How well do first-principles methods describe rock-salt InP (Fm-3m)?

Bulk modulus
- calculated, HSEsol: 93.63 GPa
- calculated, HSE06 hybrid DFT: 86.9 GPa
- calculated, DFT-LDA: 88.83 GPa
- calculated, DFT (PBEsol): 85.35 GPa
- calculated, MACE-MPA-0 (machine-learned potential): 81.33 GPa
- calculated, PBE+D4: 82.82 GPa
- calculated, DFT (PBE): 74.32 GPa
- calculated, rSCAN: 85.04 GPa
- calculated, SOGGA: 89.63 GPa
- calculated, r2SCAN meta-GGA: 85 GPa
- calculated, PET-MAD-S 1.6 (machine-learned potential): 78.34 GPa
- calculated, PET-OMat-S (machine-learned potential): 69.82 GPa
- calculated, r2SCAN+SOC: 85.68 GPa
- calculated, optB88-vdW: 70.54 GPa
- measured: 130 GPa (6-coordinate, high-pressure phase)